Formula; Space group; System; Method; Real part of the refractive index at 278 nm (provided the direct gap exceeds the photon energy); Optical birefringence at λ = 278 nm (provided ħω is below the direct bandgap)
Na2WO4; C2/c; gap: HSE06, wavelength: 278, thickness: 500; r2SCAN+rVV10 with independent particles and HSE06's gap, at 278 nm; 2.18; 0.153